DFT results

According to DFT-HSE06, the point defect Sn_Si in CdZn3Si2O8 (Imm2) (1 out of 4) has a computed largest gap near EF of 3.148 eV and a computed E_gap (HOMO-LUMO) of 3.148 eV. According to MACE-MPA-0 (machine-learned potential), TiMoTaC3 (C2/m) has a volume of 10.6 Å^3/atom. At the SevenNet-0 (machine-learned potential) level, a (11-20)-oriented surface of Y2Ga2Se (R-3m) (slab thickness = 6.1 Å) shows a surface energy γ of 0.86 J m-2. According to DFT (LDA), an isolated sheet of MnPdTe2 (R3m) (3L) has a computed energy band gap of 0.00 eV. At the DFT-r2SCAN level, a (11-20)-oriented surface of CoCuIn3 (P3m1) (slab thickness = 4.4 Å) shows a ⟨dNN⟩ of 2.596 Å, a height difference between the highest and lowest nuclei in the film of 2.946 Å and a minimum nearest-neighbour distance of 2.569 Å. According to DFT-r2SCAN, the point defect Hf_Ni in CaF2-type NiSi2 (1 out of 8) has an average distance from the dopant site to its 8 nearest neighbors of 2.607 Å and a relative change in volume per atom of 5.862 %. According to DFT-r2SCAN, K substituting for Rb in Rb2RhF6 (P-3m1) (1/6 substitution) has a unit-cell edge length a of 5.882 Å, a c of 4.760 Å, an average distance from the dopant site to its 12 nearest neighbors of 2.943 Å and a relative change in volume per atom of -1.490 %. At the HSE06+D3(BJ) level, the point defect Ta_Zr in ZrPt2Se4Te2 (P3m1) (1 out of 4) shows an electronic density of states near the Fermi level (within about 0.4 eV) of 0.199 states/eV per atom. According to DFT-r2SCAN, a (001)-oriented surface of Sr2CuGe2 (C2/m) (slab thickness = 9.9 Å) has a work function φ of 2.84 eV. At the DFT-PBEsol level, the point defect V_Np⁰ in NpOS (P4/nmm) (calculated in a cell of 24 atoms) shows an average nearest-neighbor outward relaxation at the defect site of 0.158 Å and a maximum change in position of a host atom of 0.158 Å. At the DFT-PBEsol level, a (010)-oriented surface of Sc6ZnSe5 (C2/m) (slab thickness = 17.2 Å) shows an electronic density of states near the Fermi level (within about 0.2 eV) of 0.471 states/eV per atom. At the HSE12s level, PtAu (Pmmn) shows a computed energy band gap of 0.00 eV. In the lab, Au0.5Pt0.5 (alloy) shows a band gap of 0 eV (metallic, no gap).